{"formula": "amorphous-phase InGaZnO₄", "case": "H atom (neighbours In at 1.89 Å (which has 5 O), In at 2.01 Å (4 O); nearest O at 2.58 and 2.60 Å) at an O vacancy holding two H (charge 0; as two H on metals; the missing O was bonded to 3 In and 1 Zn; nearest metals Zn at 1.9 Å, In at 2.2 Å, In at 2.2 Å, In at 2.3 Å and Zn at 3.0 Å)", "xc": "r²SCAN", "remark": "such values missed their lab check, which had only other elements; a learned potential made the glass", "nuclear quadrupole coupling constant C_Q of ²H [MHz]": 0.053, "asymmetry parameter η of the electric field gradient tensor": 0.17}